ωB97M-V//r2SCAN+rVV10 predicts that the reaction Al(Me2amd)* + F* + H(Me2amd)(g) → Al(Me2amd)2* + HF(g) (Me2amd = N,N'-dimethylacetamidinate) at a top Al atom (originally bonded to 2 O and 2 F) on amorphous Al<sub>2</sub>O<sub>3</sub> surface with an F coverage of 7.2 nm⁻² (cell area 1.11 nm²) (remark: not checked against measurements; crowded by its periodic images; one patch of a glass that a learned potential made; the surface is metastable, as it has a lower form) has a ΔE<sub>rxn</sub> for the ligand-uptake step of 0.48 eV.